When Sb on Si's site next to interstitial C in diamond cubic Si (space group Fd-3m) (net spin 0 μB at charge +1 and 1 μB at charge 0) is calculated with hybrid DFT (HSE06) (remark: other motions may carry the capture; such barriers missed their lab check, and real ones can be far lower), the Marcus capture barrier (electron capture at charge +1) is 0.19 eV. We ran DD-r2SCAN on the As–vacancy pair in diamond-cubic germanium (space group Fd-3m) (total magnetic moment 0 μB for q = -1 and 1 μB for q = -2) (remark: the spin is unsure; depends on the cell's size; such barriers missed their lab check, and real ones can be far lower) and found that its Marcus capture barrier (electron capture at charge -1) is 0.83 eV. When Mg at the Si position in 3C-silicon carbide (total magnetic moment 1 μB for q = -1 and 0 μB for q = -2) is calculated with DFT (r2SCAN) (remark: from an extrapolated curve; such barriers missed their lab check, and real ones can be far lower), the Marcus capture barrier (electron capture at charge -1) is 0.13 eV, the classical capture barrier from the configuration-coordinate curves (hole capture at charge -2) is 0.33 eV and the Marcus capture barrier (hole capture at charge -2) is 0.28 eV. When Pt at the Al position in 2H-aluminum nitride (total magnetic moment 1 μB for q = +2 and 2 μB for q = +1) is calculated with HISS (remark: such barriers missed their lab check, and real ones can be far lower), the Marcus capture barrier (hole capture at charge +1) is 0.02 eV.